Calculated properties

- Ti6C2N (P42/mnm), (100) surface, 9.9 Å film: HISS (remark: doubtful: it includes the strain energy of another functional's geometry) surface energy 3.05 J/m2
- LaBi3Fe4O12 (Pm), neutral Fe-on-Bi antisite (site 2 of 3), 40-atom cell: r2SCAN+rVV10 net spin moment of the cell 45 μB, largest spin moment on one atom 4.057 μB